{"formula": "potassium silanide", "sg": "P21/m, monoclinic", "case": "with the lattice vectors of RbSiH3", "xc": "SCAN0", "calculated minimum direct energy gap [eV]": 3.979}